Relaxed structures from a DFT study of Sc on In's site in InP (F-43m)

They can include metastable forms, forms that only their symmetry keeps from distorting, and reference structures, such as a clean host or a free molecule. Many lattices were held, and may come from another functional. Learned potentials proposed many of the starting structures, and made any amorphous part.

A supercell with the defect (107 In, 108 P and 1 Sc atoms), relaxed in r2SCAN:
216
Lattice="0 0 17.7201 0 17.7203 0 -17.7203 0 0" pbc="T T T"
In -11.815 0 0
In -5.904 0 0
In -14.762 2.958 0.004
In -8.86 2.955 0
In -5.908 5.909 0.003
In 0 5.905 0
In -14.766 8.86 0
In -8.86 8.86 0
In -2.955 8.86 0
In -11.811 11.811 0.003
In 0 11.816 0
In -8.86 14.766 0
In -2.959 14.762 0.003
Sc -17.718 17.718 0.002
P -16.249 1.473 1.472
P -10.336 1.477 1.476
P -4.429 1.477 1.476
P -13.286 4.435 1.478
P -7.384 4.43 1.477
P -1.477 4.429 1.477
P -16.244 7.384 1.477
P -10.336 7.384 1.478
P -4.429 7.384 1.477
P -13.291 10.337 1.477
P -7.384 10.336 1.478
P -1.476 10.337 1.476
P -16.244 13.292 1.477
P -10.337 13.291 1.477
P -4.435 13.286 1.478
P -13.291 16.244 1.477
P -7.384 16.244 1.476
P -1.473 16.248 1.472
In -14.762 0.006 2.958
In -8.86 0 2.955
In -17.716 2.959 2.958
In -11.812 2.953 2.953
In -5.906 2.953 2.953
In -14.768 5.908 2.953
In -8.858 5.906 2.955
In -2.953 5.906 2.953
In -11.815 8.862 2.955
In -5.906 8.859 2.955
In 0 8.861 2.955
In -14.768 11.815 2.952
In -8.862 11.815 2.955
In -2.953 11.813 2.953
In -11.815 14.768 2.952
In -5.908 14.768 2.953
In -0.006 14.762 2.958
In -2.959 17.717 2.958
P -13.285 1.478 4.435
P -7.383 1.478 4.43
P -1.477 1.477 4.429
P -16.242 4.435 4.434
P -10.337 4.43 4.43
P -4.43 4.43 4.43
P -13.29 7.383 4.43
P -7.383 7.383 4.431
P -1.477 7.384 4.43
P -16.243 10.337 4.43
P -10.337 10.337 4.43
P -4.43 10.338 4.43
P -13.291 13.291 4.43
P -7.383 13.29 4.43
P -1.478 13.286 4.435
P -16.244 16.244 4.428
P -10.336 16.243 4.43
P -4.435 16.242 4.435
In -5.909 0.003 5.909
In 0 0 5.904
In -14.768 2.953 5.908
In -8.859 2.955 5.906
In -2.953 2.953 5.906
In -11.813 5.907 5.907
In -5.906 5.906 5.906
In -0.003 5.909 5.909
In -14.766 8.862 5.906
In -8.86 8.86 5.906
In -2.955 8.859 5.906
In -17.717 11.811 5.909
In -11.814 11.814 5.906
In -5.907 11.813 5.907
In -14.768 14.768 5.905
In -8.862 14.766 5.906
In -2.953 14.768 5.908
In -11.811 17.717 5.909
P -16.244 1.477 7.384
P -10.336 1.478 7.384
P -4.43 1.477 7.384
P -13.29 4.43 7.383
P -7.383 4.43 7.384
P -1.477 4.43 7.384
P -16.243 7.384 7.384
P -10.337 7.383 7.384
P -4.43 7.383 7.384
P -13.29 10.337 7.383
P -7.383 10.337 7.383
P -1.477 10.336 7.384
P -16.243 13.291 7.384
P -10.337 13.29 7.383
P -4.43 13.29 7.383
P -13.291 16.243 7.383
P -7.384 16.243 7.384
P -1.476 16.244 7.383
In -14.766 0 8.86
In -8.86 0 8.86
In -2.955 0 8.86
In -11.814 2.955 8.861
In -5.906 2.955 8.859
In 0 2.955 8.86
In -14.766 5.906 8.862
In -8.86 5.906 8.86
In -2.955 5.906 8.859
In -11.815 8.86 8.86
In -5.906 8.86 8.86
In 0 8.86 8.86
In -14.766 11.815 8.858
In -8.861 11.814 8.86
In -2.955 11.814 8.861
In -11.815 14.766 8.858
In -5.906 14.766 8.862
In 0 14.766 8.86
P -13.29 1.478 10.337
P -7.384 1.478 10.336
P -1.476 1.476 10.337
P -16.243 4.43 10.337
P -10.337 4.43 10.337
P -4.43 4.43 10.338
P -13.29 7.383 10.337
P -7.383 7.383 10.337
P -1.477 7.384 10.336
P -16.243 10.336 10.336
P -10.337 10.337 10.337
P -4.43 10.337 10.337
P -13.29 13.29 10.337
P -7.384 13.29 10.337
P -1.477 13.29 10.337
P -16.244 16.244 10.336
P -10.336 16.243 10.336
P -4.43 16.243 10.336
In -11.812 0.003 11.811
In 0 0 11.816
In -14.768 2.953 11.814
In -8.861 2.955 11.814
In -2.953 2.953 11.813
In -17.717 5.908 11.812
In -11.814 5.906 11.814
In -5.907 5.907 11.813
In -14.766 8.859 11.814
In -8.86 8.86 11.814
In -2.955 8.861 11.814
In -11.813 11.813 11.813
In -5.907 11.814 11.814
In -0.003 11.811 11.811
In -14.768 14.768 11.812
In -8.859 14.765 11.814
In -2.953 14.768 11.814
In -5.909 17.717 11.811
P -16.243 1.477 13.291
P -10.337 1.477 13.29
P -4.434 1.478 13.286
P -13.29 4.43 13.291
P -7.382 4.43 13.29
P -1.478 4.434 13.286
P -16.243 7.384 13.291
P -10.337 7.383 13.29
P -4.43 7.382 13.29
P -13.29 10.337 13.29
P -7.383 10.336 13.29
P -1.477 10.336 13.29
P -16.242 13.286 13.285
P -10.338 13.29 13.29
P -4.43 13.29 13.29
P -13.286 16.242 13.286
P -7.384 16.243 13.29
P -1.477 16.244 13.291
In -8.86 0 14.765
In -2.957 0.005 14.763
In -11.814 2.953 14.767
In -5.907 2.953 14.767
In -0.005 2.957 14.763
In -14.768 5.906 14.768
In -8.861 5.906 14.766
In -2.953 5.907 14.767
In -11.814 8.859 14.765
In -5.906 8.861 14.765
In 0 8.86 14.766
In -14.767 11.812 14.767
In -8.859 11.814 14.765
In -2.953 11.814 14.767
In -17.716 14.762 14.761
In -11.812 14.768 14.767
In -5.906 14.767 14.767
In -14.762 17.716 14.762
P -13.291 1.477 16.244
P -7.383 1.476 16.244
P -16.244 4.429 16.244
P -10.337 4.43 16.243
P -4.434 4.434 16.242
P -13.29 7.384 16.243
P -7.384 7.384 16.243
P -1.476 7.383 16.244
P -16.244 10.337 16.244
P -10.336 10.336 16.243
P -4.43 10.337 16.243
P -13.285 13.285 16.242
P -7.384 13.29 16.243
P -1.477 13.291 16.243
P -16.248 16.248 16.247
P -10.336 16.244 16.244
P -4.429 16.243 16.243
P -1.469 1.469 16.251
In -2.957 2.957 17.715
In -11.811 5.909 17.717
In -5.909 11.811 17.717
In -14.762 14.762 17.715
